DFT results

formula	system	functional	remark	ΔE_removal at the most favorable site found, with any ligands drawn from the surface [eV]
hydroxylated wurtzite ZnO(0001) with 5.6 bridging OH per nm², after adsorbing 7.4 HF per nm²	removal of one surface atom as H2O(g), 1.08 nm² cell	HSE06//r2SCAN+rVV10	not checked against measurements; a rebuilt layer, which a real surface needn't reach; an upper bound; the polar slab has an unscreened field	0.55
Si(100)-(2×1) passivated with one Cl per dimer atom, in which 0.8 Cl/nm² have been swapped for F	removal of one surface atom as SiF(g), 1.18 nm² cell	RPBE//r2SCAN+rVV10	not checked against measurements; an upper bound	5.15
surface of amorphous HfO2, initially clean, with HF adsorbed at an areal density of 2.5 nm⁻²	removal of one surface atom as H2O(g), 1.20 nm² cell	HSE06//r2SCAN+rVV10	not checked against measurements; a rebuilt layer, which a real surface needn't reach; an upper bound; one patch of a glass that a learned potential made	2.05
Pt(111) + 3.7 Cl/nm² (adsorbed on the bare surface)	removal of one surface atom as Pt(g), 0.80 nm² cell	r2SCAN+rVV10	not checked against measurements; an upper bound	6.58
MoS2 monolayer with an H adatom density of 2.9 nm⁻²	removal of one surface atom as H2S(g), 1.40 nm² cell	RPBE//r2SCAN+rVV10	not checked against measurements; an upper bound	-3.15
clean Ag(111) surface	removal of one surface atom as Ag(g), 0.86 nm² cell	rev-vdW-DF2//r2SCAN+rVV10	not checked against measurements; an upper bound	3.41
Ni(110) + 1.5 H/nm² (adsorbed on the bare surface)	removal of one surface atom as Ni(g), 0.68 nm² cell	rev-vdW-DF2//r2SCAN+rVV10	not checked against measurements; an upper bound; its electronic state is in doubt	5.30
initially bare Ir(100), after adsorbing 27.2 H per nm²	removal of one surface atom as Ir(g), 1.18 nm² cell	r2SCAN+rVV10	not checked against measurements; an upper bound	8.73
otherwise bare NiSi(010) slab (Pnma, with b the smallest lattice parameter) carrying 3.5 H adatoms per nm²	removal of one surface atom as SiH4(g), 1.13 nm² cell	r2SCAN+rVV10	not checked against measurements; an upper bound; the starting surface has a lower form	3.88
initially bare Si0.5Ge0.5(100), with buckled dimers (p(2×2)), after adsorbing 6.5 HF per nm²	removal of one surface atom as SiF4(g), 1.23 nm² cell	RPBE//r2SCAN+rVV10	not checked against measurements; a rebuilt layer, which a real surface needn't reach; an upper bound; one random arrangement of the alloy	0.63
Cu(110) + 1.4 Cl/nm² (adsorbed on the bare surface)	removal of one surface atom as CuCl(g), 0.72 nm² cell	RPBE//r2SCAN+rVV10	not checked against measurements; an upper bound	2.85
H-covered InP(110) at a coverage of 16.3 H atoms/nm², starting from the clean surface	removal of one surface atom as InH3(g), 1.47 nm² cell	HSE06//r2SCAN+rVV10	not checked against measurements; a rebuilt layer, which a real surface needn't reach; an upper bound	2.92
initially bare Al(111), after adsorbing 4.8 Br per nm²	removal of one surface atom as AlBr(g), 0.83 nm² cell	RPBE//r2SCAN+rVV10	not checked against measurements; a rebuilt layer, which a real surface needn't reach; an upper bound	1.53
rearranged bare β-Ga2O3(010) after 2-for-1 replacement of oxygen by fluorine (2.9 O replaced per nm²)	removal of one surface atom as GaF3(g), 1.37 nm² cell	HSE06//r2SCAN+rVV10	not checked against measurements; a rebuilt layer, which a real surface needn't reach; an upper bound	5.70
surface of amorphous InGaZnO4, initially clean, with HBr adsorbed at an areal density of 6.0 nm⁻²	removal of one surface atom as H2O(g), 1.16 nm² cell	HSE06//r2SCAN+rVV10	not checked against measurements; a rebuilt layer, which a real surface needn't reach; an upper bound; one patch of a glass that a learned potential made	1.26
initially bare rutile TiO2(110), after adsorbing 3.5 HCl per nm²	removal of one surface atom as H2O(g), 1.15 nm² cell	HSE06//r2SCAN+rVV10	not checked against measurements; a rebuilt layer, which a real surface needn't reach; an upper bound; sensitive to the slab's thickness	1.12
initially bare RuAl(110), after adsorbing 16.0 Cl per nm²	removal of one surface atom as RuCl4(g), 1.00 nm² cell	RPBE//r2SCAN+rVV10	not checked against measurements; a rebuilt layer, which a real surface needn't reach; an upper bound; its electronic state is in doubt; r2SCAN+rVV10's magnetism here may be an artefact	2.08
initially bare Pd(111), after adsorbing 3.8 H per nm²	removal of one surface atom as Pd(g), 0.79 nm² cell	r2SCAN+rVV10	not checked against measurements; an upper bound; its electronic state is in doubt; r2SCAN+rVV10's magnetism here may be an artefact	5.55
Mo(110) + 14.3 Br/nm² (adsorbed on the bare surface)	removal of one surface atom as MoBr4(g), 0.84 nm² cell	r2SCAN+rVV10	not checked against measurements; a rebuilt layer, which a real surface needn't reach; an upper bound	-0.33
Ge(111):H, one H on each top Ge atom, after substituting I for 2.4 H per nm²	removal of one surface atom as GeI(g), 1.25 nm² cell	r2SCAN+rVV10	not checked against measurements; an upper bound	5.13
Ru(10-10) + 17.4 O/nm² (adsorbed on the bare surface)	removal of one surface atom as RuO3(g), 0.92 nm² cell	r2SCAN+rVV10	not checked against measurements; a rebuilt layer, which a real surface needn't reach; an upper bound; r2SCAN+rVV10's magnetism here may be an artefact	5.81
(0001)-oriented GaN with OH (θ = 0.75) and H2O (θ = 0.25) preadsorbed on separate top Ga atoms, plus HCl adsorbed at an areal density of 1.9 × 10¹⁴ cm⁻²	removal of one surface atom as NH3(g), 1.05 nm² cell	rev-vdW-DF2//r2SCAN+rVV10	not checked against measurements; a rebuilt layer, which a real surface needn't reach; an upper bound; the polar slab has an unscreened field; the starting surface has a lower form	1.03
rearranged configuration of a-SiO2 with free surface OH after HF adsorption at 0.7 molecules/nm²	removal of one surface atom as H2O(g), 1.45 nm² cell	rev-vdW-DF2//r2SCAN+rVV10	not checked against measurements; a rebuilt layer, which a real surface needn't reach; an upper bound; one patch of a glass that a learned potential made	1.84
H-covered NiAl(110) at a coverage of 13.0 H atoms/nm², starting from the clean surface	removal of one surface atom as Ni(g), 0.92 nm² cell	r2SCAN+rVV10	not checked against measurements; an upper bound	5.57